Computed values

With DFT-PBEsol, we obtain for Cd2ZnBeTe4 in I-4, no. 82 an average volume per atom of 29 Å³ per atom.
With the RPA on two polymorphs (on r²SCAN's orbitals), we obtain for LaNbO4 (lanthanum niobate) in I4_1/amd, no. 141 a RPA energy relative to the other polymorph of 95 meV/atom.
With DFT-r2SCAN, we obtain for Hf2Ti4N5 in C2/m a K_0 of 236 GPa.
Calculations on the (0 0 1) face of Sc3In2Te6 in C2/m, no. 12 with r²SCAN+rVV10 yield a surface energy of 0.2 J/m².
Calculations on Ta5MoTe4 in Cmmm with DFT (LDA) yield a shear elastic modulus of 32 GPa and a modulus of elasticity of 84 GPa.
Calculations on Ba2NdBiO6 in P2_1/c, no. 14 with DFT-r2SCAN yield an average volume per atom of 17 Å³ per atom.
Calculations on Ca4Y2WO8F4 in P-1 with r²SCAN+rVV10 yield a ρ of 4.71 g/cm³, a decomposition energy ΔE_d (compound minus competing phases) of 46 meV/atom and an E_coh of 6.38 eV/atom.
With DFT-HSE06, we obtain for LiV6O7 in R-3 a ΔH_f of -2.5 eV/atom.
Calculations on Al5C3N in P6_3/mmc, no. 194 with r²SCAN+rVV10 yield a K_0 of 182 GPa.
Calculations on the (1 0 -1) face of Mg4TiTaN6 in C2, no. 5 with DFT-r2SCAN yield a WF of 4.9 eV.
Calculations on W2Mo3Si3 in I4/m, no. 87 with DFT-r2SCAN yield an average volume per atom of 14 Å³ per atom.
Calculations on the (1 0 1) face of Ni2B (dinickel boride) in Cmce, no. 64 (NM calculation) with DFT-r2SCAN yield a WF of 4.7 eV.
Calculations on Sc6Hf(CN2)2N6 in C2/m, no. 12 with DFT-r2SCAN yield a shear elastic modulus of 62 GPa and a modulus of elasticity of 163 GPa.
With DFT-HSE06, we obtain for Cu2ScGaO4 in C2/c, no. 15 a ΔH_f of -2.0 eV/atom.
With DFT-HSE06, we obtain for Bi5Ru2O12 in C2/m a computed E_g of 1.6 eV.
With DFT-r2SCAN, we obtain for SnGe2 in Cmcm, no. 63 a ΔH_f of 0.1 eV/atom.
Calculations on the (1 1 2) face of Ta4Mo2Ni16Ge7 in I4/mmm, no. 139 (NM calculation) with DFT-r2SCAN yield a surface energy of 2.0 J/m².
With DFT-r2SCAN, we obtain for a Va_N^0 center in Ti6ON2 in P-31m, no. 162 a ΔM_tot per vacancy of 0.00 μ_B.
Calculations on Ho2MgZrO6 in P2_1/c, no. 14 with DFT-HSE06 yield an average volume per atom of 12 Å³ per atom.
With DFT-r2SCAN, we obtain for Y3Ni2C4I in Amm2, no. 38 a ρ of 5.88 g/cm³, a decomposition energy ΔE_d (compound minus competing phases) of 107 meV/atom, an E_coh of 5.86 eV/atom and a DOS at the Fermi level of 0.45 per eV per atom.
Calculations on K4Nb20WO55 in P4/m, no. 83 with DFT-HSE06 yield a computed minimum direct band gap of 2.79 eV.
With r²SCAN+U, we obtain for Mg15TiV4O20 in P-1, no. 2 (remark: the magnetic order is undecided) a largest atomic magnetic moment of 2.17 μ_B, a magnetisation μ_0M of 0.00 T and a ferromagnetic stabilization energy relative to the lowest competing magnetic order of -198 meV per magnetic atom.
Calculations on NaTaTe2 in P2_1/m, no. 11 with r²SCAN+rVV10 yield a ρ of 7.65 g/cm³, a decomposition energy ΔE_d (compound minus competing phases) of 45 meV/atom, an E_coh of 4.25 eV/atom and a DOS at the Fermi level of 0.22 per eV per atom.
Calculations on BeSiN2 in Pmc21 with DFT-HSE06 yield an ε_s of 8.